| crystal | symmetry | case | theory | remark | result |
|---|---|---|---|---|---|
| indium gallium zinc oxide | P2/m | pair made of a Li-on-Zn substitution and a Li-on-Zn substitution, Ga and Zn ordered in rows, charge -1, spin 1/2, about Cs symmetry, nucleus: Ga with 5 O at 1.88 to 2.12 Å, 1.89 Å from the atom with the most spin | r2SCAN on HSE06 geometries | - | ⁶⁹Ga nuclear quadrupole coupling eQV_zz/h -5.60 MHz; atomic spin population (Voronoi partitioning) -0.011 electrons |
| amorphous Al2O3 on amorphous InGaZn4O7 | - | O atom (bonded to 1 S at 1.59 Å and 2 Al at 1.83 to 2.13 Å; bonded to the added S; 1.7 Å into the amorphous Al2O3 from the interface) at an O vacancy with added S (charge +6; 0.9 Å into the amorphous Al2O3 from the interface) in a stack | PBEsol ΔSCF on HSE06 geometries | atoms' shifts narrowly missed their lab check; one small model of the interface; includes a wider rearrangement of the stack; an unsure alignment; atoms move off their sites; the passivant doesn't stay bonded at the defect | O 1s core-level shift with respect to the mean binding energy in the interior of a-Al$_{2}$O$_{3}$ without the defect 2.80 eV; initial-state contribution to the O 1s core-level shift relative to the mean line position inside defect-free amorphous Al$_{2}$O$_{3}$ 3.14 eV; O 1s final-state shift, referenced to the mean peak position in the interior of the pristine amorphous Al$_{2}$O$_{3}$ -0.34 eV |
| a-In-Ga-O (cation ratio In:Ga = 2:1) | - | H atom (neighbours Ga at 1.57 Å (which has 3 O), In at 2.03 Å (4 O); nearest O at 2.59 and 2.65 Å) at an O vacancy holding one H (charge -1; as H on metal; the missing O was bonded to 1 In and 2 Ga; nearest metals In at 1.7 Å, Ga at 1.9 Å, Ga at 2.4 Å, In at 3.2 Å and Ga at 3.4 Å) | LAK on r2SCAN geometries | such values missed their lab check, which had only other elements; a learned potential made the glass; it may ionize in a larger cell; metals trap two of the electrons, and in HSE06 such forms are almost never as stable as charge +1 | ²H quadrupole coupling constant C_Q 0.094 MHz; η (EFG) 0.09 |
| amorphous In-Ga-Zn oxide (In:Ga:Zn = 2:1:1) | - | O atom (bonded to 3 In and 1 Ga; 3.68 Å from the defect) at an O vacancy holding one H (charge -1; as H on metal; the missing O was bonded to 3 In and 1 Zn; nearest metals Zn at 1.7 Å, In at 1.9 Å, In at 2.0 Å, In at 2.4 Å and Ga at 3.7 Å) | LAK on r2SCAN geometries | such values missed their lab check; a learned potential made the glass; it may ionize in a larger cell; metals trap two of the electrons, and in HSE06 such forms are almost never as stable as charge +1 | ¹⁷O quadrupole coupling C_Q (eQV_zz/h) -1.69 MHz |